DFT results

Compound, Case, Method, Remark, Result
isolated neutral Br–La atom pair, "lowest electronic state found, head-on collision, vs. center-of-mass energy", scalar-relativistic MP2, not checked against measurements, distance of closest approach at 1 eV 1.996 angstrom; distance of closest approach at 3 eV 1.928 angstrom; distance of closest approach at 10 eV 1.772 angstrom; distance of closest approach at 30 eV 1.548 angstrom; distance of closest approach at 100 eV 1.239 angstrom; distance of closest approach at 300 eV 0.947 angstrom
isolated neutral Cu–Sb atom pair, "lowest electronic state found, head-on collision, vs. center-of-mass energy", scalar-relativistic PBE0, not checked against measurements, distance of closest approach at 1 eV 1.861 angstrom; distance of closest approach at 3 eV 1.761 angstrom; distance of closest approach at 10 eV 1.577 angstrom; distance of closest approach at 30 eV 1.358 angstrom; distance of closest approach at 100 eV 1.100 angstrom; distance of closest approach at 300 eV 0.871 angstrom
isolated neutral Kr–Zr atom pair, "lowest electronic state found, head-on collision, vs. center-of-mass energy", scalar-relativistic LDA, not checked against measurements, distance of closest approach at 1 eV 2.248 angstrom; distance of closest approach at 3 eV 2.034 angstrom; distance of closest approach at 10 eV 1.757 angstrom; distance of closest approach at 30 eV 1.476 angstrom; distance of closest approach at 100 eV 1.167 angstrom; distance of closest approach at 300 eV 0.891 angstrom
isolated neutral Sn–Os atom pair, "lowest electronic state found, head-on collision, vs. center-of-mass energy", scalar-relativistic ωB97M-V, not checked against measurements, distance of closest approach at 300 eV 0.995 angstrom; distance of closest approach at 1000 eV 0.748 angstrom; distance of closest approach at 3000 eV 0.552 angstrom
an isolated pair of neutral Mn and Cs atoms, "lowest electronic state found, head-on collision, by centre-of-mass energy", scalar-relativistic ωB97M-V, not checked against measurements, distance of closest approach at 1000 eV 0.621 angstrom; distance of closest approach at 3000 eV 0.4449 angstrom
isolated neutral I–W atom pair, "lowest electronic state found, head-on collision, vs. center-of-mass energy", scalar-relativistic ωB97M-V, "not checked against measurements; lacks spin-orbit coupling, which matters here", distance of closest approach at 1 eV 2.049 angstrom; distance of closest approach at 3 eV 1.966 angstrom; distance of closest approach at 10 eV 1.790 angstrom; distance of closest approach at 30 eV 1.566 angstrom; distance of closest approach at 100 eV 1.275 angstrom
isolated neutral Li–Al atom pair, "lowest electronic state found, head-on collision, vs. center-of-mass energy", scalar-relativistic MP2, not checked against measurements, distance of closest approach at 1 eV 1.839 angstrom; distance of closest approach at 3 eV 1.554 angstrom; distance of closest approach at 10 eV 1.152 angstrom; distance of closest approach at 30 eV 0.834 angstrom; distance of closest approach at 100 eV 0.577 angstrom; distance of closest approach at 300 eV 0.3746 angstrom
isolated neutral Sr–Au atom pair, "lowest electronic state found, head-on collision, vs. center-of-mass energy", scalar-relativistic LDA, not checked against measurements, distance of closest approach at 1 eV 1.966 angstrom; distance of closest approach at 3 eV 1.875 angstrom; distance of closest approach at 10 eV 1.692 angstrom; distance of closest approach at 30 eV 1.466 angstrom; distance of closest approach at 100 eV 1.197 angstrom; distance of closest approach at 300 eV 0.959 angstrom
an isolated pair of neutral Fe and Co atoms, "lowest electronic state found, head-on collision, by centre-of-mass energy", scalar-relativistic MP2, not checked against measurements, distance of closest approach at 100 eV 0.901 angstrom; distance of closest approach at 1000 eV 0.517 angstrom; distance of closest approach at 3000 eV 0.3649 angstrom
an isolated pair of neutral Ga and Br atoms, "lowest electronic state found, head-on collision, by centre-of-mass energy", scalar-relativistic r²SCAN, not checked against measurements, distance of closest approach at 1 eV 1.711 angstrom; distance of closest approach at 3 eV 1.647 angstrom; distance of closest approach at 10 eV 1.502 angstrom; distance of closest approach at 30 eV 1.297 angstrom; distance of closest approach at 100 eV 1.032 angstrom; distance of closest approach at 300 eV 0.808 angstrom
isolated neutral Hf–Os atom pair, "lowest electronic state found, head-on collision, vs. center-of-mass energy", scalar-relativistic ωB97M-V, not checked against measurements, distance of closest approach at 300 eV 0.976 angstrom; distance of closest approach at 1000 eV 0.756 angstrom; distance of closest approach at 3000 eV 0.577 angstrom
an isolated pair of neutral C and Pb atoms, "lowest electronic state found, head-on collision, by centre-of-mass energy", scalar-relativistic MP2, not checked against measurements, distance of closest approach at 300 eV 0.677 angstrom; distance of closest approach at 1000 eV 0.4648 angstrom; distance of closest approach at 3000 eV 0.3072 angstrom
isolated neutral B–In atom pair, "lowest electronic state found, head-on collision, vs. center-of-mass energy", scalar-relativistic CCSD(T), not checked against measurements, distance of closest approach at 1000 eV 0.3954 angstrom; distance of closest approach at 3000 eV 0.251 angstrom
isolated neutral N–Ir atom pair, "lowest electronic state found, head-on collision, vs. center-of-mass energy", scalar-relativistic Hartree-Fock, "not checked against measurements; lacks spin-orbit coupling, which matters here", distance of closest approach at 3 eV 1.366 angstrom; distance of closest approach at 10 eV 1.220 angstrom; distance of closest approach at 30 eV 1.057 angstrom; distance of closest approach at 100 eV 0.855 angstrom
an isolated pair of neutral Xe and Au atoms, "lowest electronic state found, head-on collision, by centre-of-mass energy", scalar-relativistic r²SCAN, not checked against measurements, distance of closest approach at 1000 eV 0.778 angstrom; distance of closest approach at 3000 eV 0.572 angstrom
isolated neutral Ga–Ag atom pair, "lowest electronic state found, head-on collision, vs. center-of-mass energy", scalar-relativistic LDA, not checked against measurements, distance of closest approach at 1000 eV 0.624 angstrom; distance of closest approach at 3000 eV 0.4521 angstrom
isolated neutral H–C atom pair, "lowest electronic state found, head-on collision, vs. center-of-mass energy", scalar-relativistic r²SCAN, not checked against measurements, distance of closest approach at 1000 eV 0.0628 angstrom
isolated neutral Mg–Zn atom pair, "lowest electronic state found, head-on collision, vs. center-of-mass energy", scalar-relativistic PBE0, not checked against measurements, distance of closest approach at 1000 eV 0.4457 angstrom; distance of closest approach at 3000 eV 0.2945 angstrom
isolated neutral Sc–Ir atom pair, "lowest electronic state found, head-on collision, vs. center-of-mass energy", scalar-relativistic CCSD(T), not checked against measurements, distance of closest approach at 300 eV 0.847 angstrom
isolated neutral F–Tc atom pair, "lowest electronic state found, head-on collision, vs. center-of-mass energy", scalar-relativistic CCSD(T), not checked against measurements, distance of closest approach at 1000 eV 0.4583 angstrom
an isolated pair of neutral Cr and Sr atoms, "lowest electronic state found, head-on collision, by centre-of-mass energy", scalar-relativistic r²SCAN, not checked against measurements, distance of closest approach at 1000 eV 0.574 angstrom; distance of closest approach at 3000 eV 0.3958 angstrom
isolated neutral Be–Ba atom pair, "lowest electronic state found, head-on collision, vs. center-of-mass energy", scalar-relativistic CCSD(T), not checked against measurements, distance of closest approach at 1 eV 2.497 angstrom; distance of closest approach at 30 eV 1.196 angstrom; distance of closest approach at 100 eV 0.862 angstrom; distance of closest approach at 300 eV 0.607 angstrom; distance of closest approach at 1000 eV 0.385 angstrom; distance of closest approach at 3000 eV 0.2388 angstrom
an isolated pair of neutral Sr and Cd atoms, "lowest electronic state found, head-on collision, by centre-of-mass energy", scalar-relativistic Hartree-Fock, not checked against measurements, distance of closest approach at 1000 eV 0.684 angstrom; distance of closest approach at 3000 eV 0.4811 angstrom
isolated neutral F–Pb atom pair, "lowest electronic state found, head-on collision, vs. center-of-mass energy", scalar-relativistic PBE0, "not checked against measurements; lacks spin-orbit coupling, which matters here", distance of closest approach at 1 eV 1.550 angstrom; distance of closest approach at 3 eV 1.499 angstrom; distance of closest approach at 10 eV 1.382 angstrom; distance of closest approach at 30 eV 1.214 angstrom; distance of closest approach at 100 eV 0.976 angstrom